Simulation summary

When Ga2P4Sr3 (C2/c) is measured, the density is 3.931 g/cm³ (monoclinic, single crystal, 200 K, X-ray density). At the DFT (r2SCAN) level, Ga2P4Sr3 [C2/c, No. 15] shows a density of 3.89 g cm⁻³, an energy relative to competing phases of -13 meV/atom and an E_coh per atom of 3.79 eV per atom.
According to r2SCAN+U, CuF6Mn2 [Cmmm, No. 65] has a density of 3.61 g cm⁻³, an energy relative to competing phases of 96 meV/atom and an electronic DOS g(EF) of 0.12 per eV per atom.
At the DFT (PBE) level, ILaSe [R-3m, No. 166] shows a density of 4.63 g cm⁻³, an energy relative to competing phases of -6 meV/atom and an E_coh per atom of 4.55 eV per atom.
According to r2SCAN+rVV10, HMnO4Sn [Pc, No. 7] has a density of 5.74 g cm⁻³ and an E_coh per atom of 4.73 eV per atom.
According to r2SCAN+U, barium hexafluorotitanate [R-3m, No. 166] has a density of 4.33 g cm⁻³ and an energy relative to competing phases of -95 meV/atom.
According to r2SCAN+rVV10, CsSnI3 [P4/mbm] has a density of 4.57 g cm⁻³, an energy relative to competing phases of 20 meV/atom and an E_coh per atom of 2.77 eV per atom.
According to DFT (r2SCAN), S3ScU [Cmcm, No. 63] has a density of 5.94 g cm⁻³ and an E_coh per atom of 5.77 eV per atom.
Experimentally, CsPbCl3 (cubic perovskite, Pm-3m) has a density of 4.168 g/cm³ (323 K, X-ray density). At the r2SCAN+rVV10 level, CsPbCl3 [P21/m] shows a density of 4.32 g cm⁻³, an energy relative to competing phases of 51 meV/atom and an E_coh per atom of 3.35 eV per atom.